Computed values

DFT (PBEsol) run on MgCo [Fd-3m, #227] finished: PBEsol orientation-averaged coefficient of linear thermal expansion α at 300 K in the full quasiharmonic approximation = 16.6 ppm/°C, proportion of the positive thermal expansion contribution cancelled by negative-Grüneisen phonons at 300 K in PBEsol = 0.00 %